Calculated properties

We ran HISS on a C-site vacancy close to the SiO$_2$/4H-SiC interface, model 3 with SiO$_2$ on both polar faces (3.2 Å into the 4H-SiC from interface 2, the C face, (000-1), of 4H-SiC against SiO2, at a site bonded to 4 Si, Fermi level at the VBM of 4H-SiC, against graphite) (remark: one site in one model; includes a wider rearrangement of the stack; involves a charge that breaks a bond of the interface's own; not checked against measurements) and found that its defect formation energy in charge state 0 is 4.52 eV.